Computed values

We ran r2SCAN on model 2 of the a-SiO$_2$/a-InGaZnO$_4$ interface with a nearby O vacancy and added N (depth in a-InGaZnO$_4$ = 1.3 Å, relative to interface 2) (remark: one site in one model; the glass itself may hold the carrier; the defect moves or rebonds away from this site; includes a wider rearrangement of the stack; an unsure charge correction; the same calculation in HSE06 missed its lab check) and found that its trap energy E$_T$ − E$_V$ for the +5/+2 transition, with respect to the a-InGaZnO$_4$ valence band is 0.77 eV.